Computed values

| formula | space group | case | functional | remark | result |
|---|---|---|---|---|---|
| CrPtPd6 | P4/mmm | Au substituting for Pt, 1 in 4 | vdW-DF-C09 | - | density of states within about 0.4 eV of the Fermi level 1.386 states/eV per atom; spin polarisation near the Fermi level 31.33 %; largest spin moment on one atom 2.873 μB |
| monoclinic Ge7Si4C | Cm, No. 8 | neutral Si_Ge center (site 4 of 7), 36-atom cell | DFT (PBEsol) | - | density of states within about 0.4 eV of the Fermi level 0.098 states/eV per atom |
| tetragonal Cu15In4 | P4/mmm, No. 123 | Pd_Cu center (site 4 of 6), 3.33% Pd | DFT (PBEsol) | - | density of states within about 0.4 eV of the Fermi level 0.316 states/eV per atom |
| tetragonal CaLa2Zn | P4/mmm, No. 123 | neutral V_Ca center, 32-atom cell | r²SCAN+D3(BJ) | - | density of states within about 0.4 eV of the Fermi level 1.081 states/eV per atom |
| monoclinic Zr7TaAu2C4As2 | Cm, No. 8 | close pair | HSE06 hybrid DFT | - | density of states within about 0.4 eV of the Fermi level 0.412 states/eV per atom |
| trigonal Hf2Zr2TaSe10 | P-3m1, No. 164 | neutral Hf_i center, 45-atom cell | r²SCAN+D3(BJ) | - | density of states within about 0.4 eV of the Fermi level 0.333 states/eV per atom |
| tetragonal LaCu2GaGe | P4/nmm, No. 129 | - | DFT-LDA | - | density of states within about 0.4 eV of the Fermi level 0.447 states/eV per atom |
| trigonal Hf2Ta2S5Se3 | P3m1, No. 156 | neutral S_Se center (site 2 of 3), 36-atom cell | r²SCAN+D3(BJ) | - | density of states within about 0.4 eV of the Fermi level 0.334 states/eV per atom |
| monoclinic CrPt4 | C2/m, No. 12 | neutral V_Pt center (site 2 of 2), 30-atom cell | r2SCAN meta-GGA | - | density of states within about 0.4 eV of the Fermi level 1.081 states/eV per atom; spin polarisation near the Fermi level 0.49 %; net spin moment of the cell 0.477 μB; largest spin moment on one atom 3.209 μB |
| hexagonal TiS | P-6m2, No. 187 | - | OFR2 | - | density of states within about 0.4 eV of the Fermi level 0.299 states/eV per atom |
| cubic Co2FeAl | Fm-3m, No. 225 | Ir_Co center, 1 in 16 | DFT (PBEsol) | - | density of states within about 0.4 eV of the Fermi level 0.475 states/eV per atom; spin polarisation near the Fermi level -11.33 %; net spin moment of the cell 39.46 μB; largest spin moment on one atom 2.765 μB |
| orthorhombic TaNbWMo | Cmmm, No. 65 | - | r2SCAN meta-GGA | - | density of states within about 0.4 eV of the Fermi level 0.707 states/eV per atom |
| orthorhombic Nb3WMo2 | Cmmm, No. 65 | neutral V_Nb center (next to 6 Mo and 2 Nb), 24-atom cell | HSE12 | - | density of states within about 0.4 eV of the Fermi level 0.631 states/eV per atom |
| tetragonal Rh2InSi | P4/mmm, No. 123 | Cd_In center, 1 in 8 | DFT (PBEsol) | - | density of states within about 0.4 eV of the Fermi level 0.320 states/eV per atom |
| LaTi2Rh2 | I4/mmm | Lu substituting for La, 1 in 5 | HSE06 hybrid DFT | - | density of states within about 0.4 eV of the Fermi level 0.725 states/eV per atom |
| hexagonal Zr6FeAs2 | P-62m, No. 189 | - | HSE06 hybrid DFT | - | density of states within about 0.4 eV of the Fermi level 0.679 states/eV per atom |
| orthorhombic TaRuB | Pmma, No. 51 | neutral V_Ru center (3-fold site), 36-atom cell | SOGGA11 | - | density of states within about 0.4 eV of the Fermi level 0.452 states/eV per atom |
| Nb2W2S3Se5 | Pm | neutral W vacancy (next to 2 S and 4 Se), 24-atom cell | rev-vdW-DF2 | - | density of states within about 0.4 eV of the Fermi level 0.355 states/eV per atom |
| tetragonal CaLaBi6 | P4/mmm, No. 123 | neutral V_Bi center (next to 8 Bi and 4 La), 32-atom cell | HSE03 | - | density of states within about 0.4 eV of the Fermi level 0.521 states/eV per atom |
| beta-ZrSi | - | Pb_Si center, 1 in 12 | mBEEF | - | density of states within about 0.4 eV of the Fermi level 0.347 states/eV per atom |
| orthorhombic Cu4GaGe | Imma, No. 74 | Pt_Cu center (next to 7 Cu, 4 Ga and 1 Ge), 6.25% Pt | r2SCAN meta-GGA | doubtful: the cells may differ in a second way, such as a distortion that only some of them made, so their differences needn't come from the stated change | density of states within about 0.4 eV of the Fermi level 0.226 states/eV per atom |
| monoclinic TaW4Mo | P21/m, No. 11 | - | optB88-vdW | - | density of states within about 0.4 eV of the Fermi level 0.444 states/eV per atom |
| cubic Sc3ZrO | Pm-3m, No. 221 | neutral V_Zr center, 40-atom cell | HSE06 hybrid DFT | - | density of states within about 0.4 eV of the Fermi level 0.982 states/eV per atom |
| rhombohedral Mg2TiIn3S8 | R-3m, No. 166 | neutral Ti_Mg center, 28-atom cell | DFT (PBEsol) | doubtful: the moment doesn't fit the electron count, so bands are partly filled on this k-mesh | density of states within about 0.4 eV of the Fermi level 0.380 states/eV per atom; spin polarisation near the Fermi level 52.39 %; net spin moment of the cell 3.51 μB; largest spin moment on one atom 0.876 μB |